First-principles data

Task: estimate the GGA-PBE result for Cd substituting for In (site 3 of 3) in ScIn3O6 [R3] (1 in 12).
Answer: net spin magnetic moment per cell 1 Bohr magnetons and maximum atom-resolved spin moment 0.125 Bohr magnetons

Task: estimate the GGA-PBEsol result for GaInNSb(11-20) surface [P3m1] (7.7 Å film).
Answer: IP 4.56 eV

Task: estimate the GGA-PBE result for Li3Hg(110) surface [Fm-3m] (6.9 Å film).
Answer: WF 3.43 eV

Task: estimate the PET-OMat-S (machine-learned potential) result for Bi substituting for Zr in HfZrTiN3 [P3m1] (1 in 4).
Answer: substitutional energy 7.23 eV

Q: What does GGA-PBE give for substitutional Hg on the Ga site (Hg_Ga) in gallium monoarsenide (GaAs) (1 in 16)?
A: The lattice constant a is 5.791 Å, the average distance from the impurity site to the 4 nearest atoms is 2.621 Å and the relative change in volume per atom is 1.213 %.

Q: What does GGA-PBEsol give for yttrium(III) phosphide (YP) [I4/mmm]?
A: The c-axis resistivity–mean free path product is 54.51 10⁻¹⁶ Ω m².

Task: estimate the GGA-PBE result for the (100) surface of LuZrSb [I4/mmm] (4.3 Å film).
Answer: mean nearest-neighbor separation 3.031 Å, slab thickness between the outermost nuclei 2.418 Å and shortest interatomic distance d_min 3.024 Å

Q: What does PBE+D2 give for a 2D sheet of CdI2-type magnesium dibromide (1 layer)?
A: The electron affinity χ is 2.48 eV.

Q: What does r²SCAN give for Al3Au3Ni2(110) surface [P4mm] (6.9 Å film)?
A: The WF is 4.72 eV.

Task: estimate the GGA-PBEsol result for RhIrBa2Sr2O8 [Amm2].
Answer: average distance d_avg from Ir to the 6 nearest atoms 1.996 Å

Task: estimate the GGA-PBE result for ordered ZnSe0.5Te0.5(11-20) surface [P3m1] (8.4 Å film).
Answer: surface energy per unit area 0.18 J m-2

Q: What does PET-OMat-S (machine-learned potential) give for Ni3Fe2(100) surface [C2/m] (7.2 Å film)?
A: The surface energy per unit area is 2.32 J m-2.